First-principles data

[r2SCAN+U] O4TiV2 (space group Imma): magnetic moment = 0.00 μB per atom
[r2SCAN] Mg3ZrIr4 (space group P4/mmm): reflectance at 58.4 nm by TDDFT = 13.3 %, reflectance at 30.4 nm by TDDFT = 1.31 %, depth of absorption at 58.4 nm by TDDFT = 8.1 nm, depth of absorption at 30.4 nm by TDDFT = 14.3 nm